DFT results

Calculations on a surface O atom (bonded to H and 2 Hf; accepting an H bond from O; 0.2 Å below the adsorbate-free surface's top heavy atom) beside reacted HF (split into F (on Hf) and H (on O)) on hydroxylated (001) surface of monoclinic HfO2 with 7.6 bridging OH groups per nm² (areal coverage of 0.95 per square nanometer) with r2SCAN ΔSCF on r2SCAN+rVV10 geometries (remark: its lab check passed, but had no case like this; other products may be lower) yield an O 1s BE (vs. E_vac of the adsorbate-free surface, one-point calibration to experiment) of 537.21 eV, an O 1s relative binding energy (substrate line set to zero) of 1.90 eV, an O 1s initial-state shift vs. the substrate line of 0.78 eV and an O 1s core-level shift from the substrate line (final-state part only) of 1.12 eV.

Calculations on a surface O atom (bonded to Si, and to Sb of the adsorbate; 0.3 Å below the adsorbate-free surface's top heavy atom; one of 2 alike) beside the adsorbed product of the step O-H* + O-Sb(OEt)2* → (O)2Sb(OEt)* + EtOH (earlier: Sb(OEt)3 binds at O-H and loses OEt as EtOH) on non-crystalline SiO2 carrying 4.1 OH per nm² of surface (areal coverage of 0.69 per square nanometer) with r2SCAN ΔSCF on r2SCAN+rVV10 geometries (remark: its lab check passed, but had no case like this; one small patch, and a learned potential made the glass; the surface is metastable, as it has a lower form; the product may have lower forms; less sure, as electrons probably drifted into a level that the hole pulls down) yield an O 1s BE (vs. E_vac of the adsorbate-free surface, one-point calibration to experiment) of 537.14 eV, an O 1s relative binding energy (substrate line set to zero) of -1.07 eV and an O 1s core-level shift from the substrate line (final-state part only) of -0.50 eV.